Simulation summary

According to r²SCAN+rVV10, PdAu₅ [Cmmm, orthorhombic] has a near-Fermi-level density of states (DOS, window half-width ≈ 0.2 eV) of 0.295 states/eV per atom.
According to EV93, Th₄N₄BrF₃ [I4mm, tetragonal] has a mh* (harmonic average over directions) of 1.273 m₀.
According to DFT (r2SCAN), Hf2RuCu [Fm-3m] (+1.6% uniaxial strain along [110]) has a lowest Γ-point phonon frequency excluding acoustic modes (imaginary reported as negative) of 108.5 cm^-1.
At the DFT (r2SCAN) level, AuCuSn [Imm2, orthorhombic] shows a formation energy from the elements of 0.00 eV atom⁻¹.
At the SG4 level, Hf₂ZrRh [P4/mmm, tetragonal] shows an elastic Debye temperature θD of 270.0 K.
At the mBEEF level, ordered Mg₀.₇₅Cd₀.₁₂₅Zn₀.₁₂₅ [I4/mmm, tetragonal] shows a near-Fermi-level density of states (DOS, window half-width ≈ 0.2 eV) of 0.364 states/eV per atom.
At the DFT-PBEsol level, Zr₃TaV₄Ge₄ [I4mm, tetragonal] shows a bulk modulus B of 173 GPa.
According to hybrid DFT (HSE06), MgZn₂S₃ [R3m, rhombohedral] has a theoretical Eg (direct) of 3.677 eV.
According to r²SCAN+D3(BJ), IrSnSe4 [C2/m] (+0.8% biaxial strain in the (100) plane) has a near-Fermi-level density of states (DOS, window half-width ≈ 0.2 eV) of 0.626 states/eV per atom, a strain energy per atom of 1.401 meV per atom and an average in-plane stress (σxx + σyy)/2 (tensile > 0) of 1.247 GPa.
According to DFT (r2SCAN), Ga₂C [P3̄m1, trigonal] (on the lattice of Al2C) has a theoretical band gap of 0.00 eV.
At the DFT (r2SCAN) level, Hf₂Ta₂CN [Cmmm, orthorhombic] shows a formation energy from the elements of -0.87 eV atom⁻¹.
According to DFT (r2SCAN), Pb₂ScNbO₆ (lead scandium niobate) [P4/mmm, tetragonal] (remark: doubtful) has a me* of 0.47 m₀.
According to EAM (force field), PtCuAl₆ [P4/mmm, tetragonal] has a stiffness matrix element C44 of 58.62 GPa, an isotropic Poisson ratio (VRH) of 0.301, a polycrystalline P-wave velocity of 5.330 km s⁻¹, a S-wave velocity of the polycrystalline material of 2.843 km s⁻¹ and an elastic Debye temperature θD of 381.5 K.
At the WC level, TaRh₂Ga [I4/mmm, tetragonal] shows a near-Fermi-level density of states (DOS, window half-width ≈ 0.2 eV) of 0.407 states/eV per atom and a ⟨vF⟩ of 3.334 10⁵ m/s.
According to DFT (LDA), ZrCuInAl [Pmmm] has a formation energy from the elements of -0.35 eV atom⁻¹.
According to DFT (r2SCAN), AgCuF6 [R-3] (+2.4% biaxial strain in the (11-20) plane) (remark: doubtful: two programs disagree under PBEsol) has a strain energy per atom of 4.370 meV per atom.